## (V_S + 2H) defect near the interface of amorphous HfO2 with a WS2 monolayer, 1.5 Å into the monolayer WS2 from interface 1
HISS results
remark: one site in one model; not checked against measurements
energy released on binding 2 free H atoms at constant charge -1: 5.00 eV
energy released on binding 2 free H atoms at constant charge -2: 4.84 eV

## (V_S + 2H) defect near the interface of amorphous SiO2 with a MoS2 monolayer, 1.5 Å into the monolayer MoS2 from interface 1
HISS results
remark: one site in one model; a broken-symmetry spin state; not checked against measurements
energy released on binding 2 free H atoms at constant charge -1: 4.82 eV

## V_O + 2 H near the a-HfO2/a-SiO2 interface, 2.7 Å into the amorphous HfO2 from interface 1
DFT (r2SCAN) results
remark: one site in one model; not checked against measurements
energy released on binding 2 free H atoms at constant charge +1: 4.37 eV
energy released on binding 2 free H atoms at constant charge 0: 6.09 eV
binding energy against dissociation into 2 free H atoms (positive = bound), at E_F = E_C of amorphous HfO2: 6.85 eV

## an O vacancy with added 2 H near the interface of amorphous HfO2 on monolayer MoS2, 1.1 Å into the amorphous HfO2 from interface 1
HISS results
remark: one site in one model; the defect moves or rebonds away from this site; a lower structure may be missing; the passivant doesn't stay bonded at the defect; not checked against measurements
binding energy (positive if bound) relative to 2 free H atoms (Fermi level at the VBM of monolayer MoS2): 8.78 eV
binding energy (positive if bound) relative to 2 free H atoms (Fermi level at mid-gap of monolayer MoS2): 6.64 eV
binding energy (positive if bound) relative to 2 free H atoms (Fermi level at the CBM of monolayer MoS2): 4.50 eV